DFT results

Within r²SCAN, Hf4GaBiSr3Ge3O20 (C2, No. 5) is found to have a magnetization M of 0.0 μB/atom.
Within r2SCAN+rVV10, TlBiTe2 (P63/mmc) is found to have a magnetization M of 0.0 μB/atom.
FeBa2SbO6 (Fm-3m, No. 225) (temperature: 300) was studied in Boltzmann equation in the hybrid HSE06 (remark: without scattering by spins), where its κ_l,avg (HSE06, T = 300 K) equals 6.1 W/m-K, its lattice thermal conductivity along the least conductive direction at 300 K (BTE, HSE06) equals 6.13 W/m-K and its κ_ph anisotropy ratio (max/min, 300 K, HSE06-BTE) equals 1.00.
MgZrB2O6 (R-3, No. 148) was studied in r²SCAN, where its electronic part of the relative permittivity at the r²SCAN level equals 3.39.
Within r²SCAN, Au4Cu9Sr (I4/mcm, No. 140) is found to have a magnetization M of 0.0 μB/atom.
Within r2SCAN+rVV10, SnIn3MgP5 (P1, No. 1) is found to have a V/N of 25 A^3/atom.
Within r2SCAN+U, CrBe2CuO4 (P-3m1, No. 164) is found to have a formation energy from the elements of -2.4 eV atom⁻¹.
Within r²SCAN, Zr5ReOs4 (C2/m) is found to have a resistivity ρ at 300 K of 3 uOhm cm.
Within r2SCAN+rVV10, Sn2CaS4 (Cmmm, No. 65) is found to have a mean imaginary relative permittivity ε″ due to interband transitions in the 800–2500 nm range of 1.6, a mean absorption cross section per unit volume of a small sphere in water at wavelengths from 700 to 1350 nm of 14.4 μm² per μm³ and a mean absorption cross section per unit volume of a small sphere in water at wavelengths from 400 to 700 nm of 12.3 μm² per μm³.
GaAuTe2 (Ibam, No. 72) (temperature: 300) was studied in Boltzmann equation in PET-MAD, on a structure that the potential relaxed and DFT didn't, where its wave-like tunneling fraction of κ_L at 300 K from the Boltzmann transport equation with a machine learning potential equals 4.30 %, its four-phonon scattering fraction for heat-carrying phonons at 300 K (BTE, MLIP) equals 16.7 %, its phonon mean free path at 50% cumulative lattice thermal conductivity at 300 K (BTE, machine-learning potential) equals 13.4 nm, its κ_lat (a axis, 300 K, MLIP-BTE) equals 2.17 W/m-K, its κ_ph,b (300 K, MLIP + BTE) equals 0.34 W/m-K and its lattice thermal conductivity along [001] at 300 K obtained by solving the BTE with MLIP force constants equals 1.94 W/m-K.
Within PBEsol, Co4Mn2GeSi (Amm2, No. 38) is found to have a mean current spin polarization ⟨P⟩ (e-ph scattering only) of 100 %, a maximum spin polarization of the phonon-limited current over all directions of 100 %, a magnitude of the mean phonon-limited current spin polarization of 100 % and a phonon-limited resistivity along the most conductive direction at 300 K of 12.66 uOhm cm.
Within phonons alone in PBEsol, with the spins held in order, at 300 K, ZnNi6Fe (Fm-3m, No. 225) is found to have a ρ_ph(300 K) of 3.70 uOhm cm and a phonon-limited electron mean free path at 300 K of 36.3 nm.
VCoGe (Pnma) was studied in r²SCAN, where its incompressibility equals 163 GPa.
Within r²SCAN, TiFe (Pm-3m) is found to have a r2SCAN resistivity of a square wire of width 8 nm at 300 K of 33.5 uOhm cm.
Within r2SCAN+rVV10, Be3ZnTe4 (P-43m, No. 215) is found to have an incompressibility of 59 GPa.
YSb (Cmcm, No. 63) was studied in PBEsol, where its shear modulus G equals 25 GPa and its elastic modulus equals 67 GPa.
Within r²SCAN, NbTiAlO6 (P4_2nm, No. 102) is found to have a mass per unit volume of 4.72 g/cm3, a ΔE vs. competing phases of 36 meV atom⁻¹ and a cohesive energy of the solid of 6.65 eV atom⁻¹.
Be4Au3Pd (R3, No. 146) was studied in anisotropic Eliashberg theory in r2SCAN, where its anisotropic Eliashberg T_c (r2SCAN) equals 3.3 K.
Within r2SCANh, AlGaCdSiAs4 (P-42_1m, No. 113) (remark: without LO-TO splitting) is found to have a top zone-centre optical mode of 412 cm-1.
the Tl2SiF6(10-10) surface (P-3m1, No. 164) was studied in r2SCAN+rVV10, where its γ_surf equals 0.3 J/m².
Within r2SCAN+rVV10, the MnMg4Te4S(132) surface (I-4, No. 82) is found to have a γ_surf of 0.5 J/m².
Within r2SCAN+rVV10, the (001) surface of HfSn2S4 (C2/m) is found to have a γ_surf of 0.2 J/m².
ZnBe2Se3 (I-4m2) (temperature: 300, grain: 20) was studied in Boltzmann equation in r2SCAN+rVV10, where its average κ_L at 300 K (BTE, r2SCAN) equals 23.08 W/m-K, its lattice contribution to the thermal conductivity along the least conducting axis at 300 K, calculated by solving the BTE with the r²SCAN functional equals 14.97 W/m-K, its max/min LTC anisotropy at 300 K (DFT-r2SCAN + BTE) equals 1.81, its r2SCAN Boltzmann-equation mean phonon linewidth relative to frequency at 300 K equals 0.54 %, its proportion of κ_L due to wave-like phonon tunnelling at 300 K (Boltzmann equation, r2SCAN) equals 0.27 % and its orientationally averaged lattice contribution to the thermal conductivity for a crystallite size of 20 nm at 300 K (vdW-corrected r2SCAN) equals 5 W/m-K.
VZnCuO4 (R3, No. 146) was studied in r2SCAN+U, where its mass per unit volume equals 4.31 g/cm3 and its ΔE vs. competing phases equals 21 meV atom⁻¹.